{"compound": "P21/c Hf₀.₅Zr₀.₅O₂ with 3.12% of the cations replaced by Ca, charge-balanced by O vacancies at 1.56% site concentration", "system": "polar-phase (001) in-plane lattice, ε_∥ = -3%, this phase in its lowest-energy epitaxial orientation, single quasirandom Zr₁₆Hf₁₅CaO₆₃ supercell", "method": "HSE06 on r2SCAN+rVV10 geometries", "remark": "not checked against measurements", "calculated band gap (counting any defect levels) [eV]": 5.3}
{"compound": "rutile-phase TiO₂ containing 2 In in place of Ti and 2 Cl in place of O per 8 formula units", "system": "lowest arrangement found, stress-free, space group Imma", "method": "DD-PBE0 on r2SCAN+rVV10 geometries", "remark": "not checked against measurements", "calculated band gap [eV]": 3.5}
{"compound": "rutile TiO2", "system": "(100) film at -1% biaxial strain, space group Pnnm", "method": "r2SCAN+rVV10", "remark": "not checked against measurements", "calculated band gap [eV]": 2.3}
{"compound": "antipolar orthorhombic Pbca HfO₂ with a titanium cation fraction of 12.5%", "system": "unstressed, disorder represented by a single Hf₂₈Ti₄O₆₄ quasirandom cell", "method": "HSE06 on r2SCAN+rVV10 geometries", "remark": "not checked against measurements", "calculated band gap (counting any defect levels) [eV]": 4.6}
{"compound": "Pca2₁ HfO₂ with 3.12% Sr on cation sites, compensated by vacancies on 1.56% of O sites", "system": "(001) film, +3% biaxial strain, Hf₃₁SrO₆₃ SQS cell, homogeneous polarization switching via Pbcm with O crossing the cation planes", "method": "HSE06 on r2SCAN+rVV10 geometries", "calculated band gap (at the transition state) [eV]": 4.5}
{"compound": "polar orthorhombic HfO₂ (space group Pca2₁)", "system": "epitaxial constraint: polar phase (001), biaxial strain 0%, orientation chosen by lowest energy for this phase", "method": "HSE06 on r2SCAN+rVV10 geometries", "remark": "not checked against measurements", "calculated band gap [eV]": 6.1}
{"compound": "an antiparallel bilayer of ZrSe2 in AbC AcB stacking", "system": "at +4% biaxial strain, sites lettered from the bottom, anions in capitals", "method": "DFT (LDA)", "remark": "not checked against measurements", "calculated band gap [eV]": 0.6}
{"compound": "wurtzite GaN with La on 8.33% of the cation sites", "system": "(0001) film at -3% biaxial strain, one quasi-random Ga44La4N48 cell", "method": "HSE06 on r2SCAN+rVV10 geometries", "remark": "this method missed its lab check", "calculated band gap (counting any defect levels) [eV]": 2.9}
{"compound": "wurtzite GaN with Sc on 33.3% of the cation sites", "system": "(0001) film at -3% biaxial strain, one quasi-random Ga32Sc16N48 cell", "method": "DFT-PBEsol", "remark": "the same calculation in HSE06 missed its lab check", "calculated band gap (counting any defect levels) [eV]": 2.7}
{"compound": "monoclinic ZrO₂ (P21/c) alloyed with Ge at 3.12% of the metal sites", "system": "unstressed, disorder represented by a single Zr₃₁GeO₆₄ quasirandom cell", "method": "DFT-r2SCAN", "remark": "not checked against measurements", "calculated band gap (counting any defect levels) [eV]": 4.1}
{"compound": "5L-MoS₂ in the AbA BcB AbA CaC AcA configuration", "system": "site letters run upward through the stack, cations lowercase and anions uppercase", "method": "DFT (LDA)", "remark": "not checked against measurements", "calculated band gap [eV]": 0.8}
{"compound": "tetragonal P42/nmc HfO₂ with Be substituting 6.25% of the cation sites and charge-compensating vacancies on 3.12% of the O sites", "system": "unstressed, disorder represented by a single Hf₃₀Be₂O₆₂ quasirandom cell", "method": "DFT-PBEsol", "remark": "not checked against measurements; the tetragonal cell is distorted, and is tetragonal only on average", "calculated band gap (counting any defect levels) [eV]": 4.1}
{"compound": "sphalerite-type Al₀.₆₇Sc₀.₃₃N with 4.17% Ti occupancy of the cation sites and 4.17% C occupancy of the anion sites", "system": "unstressed, disorder represented by a single Al₃₀Sc₁₆Ti₂C₂N₄₆ quasirandom cell", "method": "DFT-r2SCAN", "remark": "the same calculation in HSE06 missed its lab check", "calculated band gap (counting any defect levels) [eV]": 2.7}
{"compound": "oxygen-deficient m-ZrO₂, S.G. P21/c, 1.56% of the oxygen sublattice vacant without charge compensation", "system": "in-plane lattice fixed to that of the (001)-oriented polar phase under +2% biaxial strain, own lowest-energy orientation, Zr₃₂O₆₃ supercell", "method": "HSE06 on r2SCAN+rVV10 geometries", "remark": "not checked against measurements", "calculated band gap (counting any defect levels) [eV]": 2.2}
{"compound": "wurtzite Al₀.₆₇Sc₀.₃₃N doped with 16.7% La on the cation sites", "system": "unstressed, disorder represented by a single Al₂₄Sc₁₆La₈N₄₈ quasirandom cell", "method": "HSE06 on r2SCAN+rVV10 geometries", "remark": "this method missed its lab check", "calculated band gap (counting any defect levels) [eV]": 3.2}
{"compound": "P21/c ZrO₂ with 3.12% of the cations replaced by Ca, charge-balanced by O vacancies at 1.56% site concentration", "system": "polar-phase (001) in-plane lattice, ε_∥ = -2%, this phase in its lowest-energy epitaxial orientation, single quasirandom Zr₃₁CaO₆₃ supercell", "method": "DFT-r2SCAN", "remark": "not checked against measurements", "calculated band gap (counting any defect levels) [eV]": 4.2}
{"compound": "wurtzite-structure AlN containing 8.33 at.% zinc and 4.17 at.% tantalum relative to total cations", "system": "unstressed, disorder represented by a single Al₄₂Zn₄Ta₂N₄₈ quasirandom cell", "method": "HSE06 on r2SCAN+rVV10 geometries", "remark": "this method missed its lab check", "calculated band gap (counting any defect levels) [eV]": 4.1}
{"compound": "wurtzite GaN with Sc on 41.7% of the cation sites, with the dopants filling adjacent basal planes in turn", "system": "stress-free, Ga28Sc20N48 cell, lowest unconstrained path found for polarization reversal in 48 formula units", "method": "HSE06 on r2SCAN+rVV10 geometries", "calculated band gap (at the transition state) [eV]": 3.3}
{"compound": "polar orthorhombic (Pca21) Hf₀.₅Zr₀.₅O₂ with In on 6.25% of the cation sites and Ta on 6.25% of the cation sites", "system": "no applied stress, one quasirandom Hf₁₄Zr₁₄In₂Ta₂O₆₄ supercell, single-domain homogeneous reversal, Pbcm-mediated, O crossing from one side of the cation planes to the other", "method": "HSE06 on r2SCAN+rVV10 geometries", "calculated band gap (at the transition state) [eV]": 5.3}
{"compound": "antipolar orthorhombic (Pbca) HfO2 with V on 12.5% of the cation sites and N on 6.25% of the anion sites", "system": "stress-free, one quasi-random Hf28V4O60N4 cell", "method": "HSE06 on r2SCAN+rVV10 geometries", "remark": "not checked against measurements", "calculated band gap (counting any defect levels) [eV]": 3.6}
{"compound": "P21/c Hf₀.₅Zr₀.₅O₂ with 6.25% of the cations replaced by Al, charge-balanced by O vacancies at 1.56% site concentration", "system": "polar-phase (001) in-plane lattice, ε_∥ = -3%, this phase in its lowest-energy epitaxial orientation, single quasirandom Hf₁₅Zr₁₅Al₂O₆₃ supercell", "method": "HSE06 on r2SCAN+rVV10 geometries", "remark": "not checked against measurements", "calculated band gap (counting any defect levels) [eV]": 5.3}
{"compound": "tetragonal P42/nmc Hf₀.₅Zr₀.₅O₂ with Ti substituting 6.25% of the cations", "system": "polar-phase (111) in-plane lattice, ε_∥ = -1%, this phase in its lowest-energy epitaxial orientation, single quasirandom Hf₁₅Zr₁₅Ti₂O₆₄ supercell", "method": "DFT-PBEsol", "remark": "not checked against measurements; the tetragonal cell is distorted, and is tetragonal only on average", "calculated band gap (counting any defect levels) [eV]": 3.4}
{"compound": "tetragonal (P42/nmc) ZrO2 with Ge on 6.25% of the cation sites", "system": "clamped to the polar phase's (001) plane at -3% biaxial strain, in its own lowest orientation, one quasi-random Zr30Ge2O64 cell", "method": "HSE06 on r2SCAN+rVV10 geometries", "remark": "not checked against measurements", "calculated band gap (counting any defect levels) [eV]": 5.8}
{"compound": "AlN (wurtzite), La content 8.33% of all cation sites, adjacent basal planes filled in turn by La", "system": "Al₄₄La₄N₄₈ cell at zero stress, most favorable ferroelectric switching path found without constraints in 48 formula units", "method": "HSE06 on r2SCAN+rVV10 geometries", "calculated band gap (at the transition state) [eV]": 3.6}